DFT results

Compound & System & Method & Remark & Hf 4f core-level shift relative to the mean binding energy inside the defect-free monoclinic HfO$_2$ [eV] & Initial-state contribution to the Hf 4f core-level shift relative to the average line inside defect-free monoclinic HfO$_2$ [eV] & Core-hole screening contribution to the Hf 4f binding energy shift, referenced to the average over interior sites of defect-free m-HfO$_2$ [eV] \\
\hline
monoclinic HfO2(001) on amorphous SiO2 & Hf atom (bonded to 6 O at 2.05 to 2.32 Å and 1 Si at 2.82 Å; 1.9 Å from the defect's centre; 1.0 Å into the monoclinic HfO2 from the interface) at an O vacancy (charge 0; 0.6 Å into the amorphous SiO2 from the interface) in a stack & PBEsol ΔSCF on HSE06 geometries & atoms' shifts narrowly missed their lab check; one small model of the interface; the frozen core made Hf's shifts 21% too large in test molecules & 0.32 & 0.48 & -0.16 \\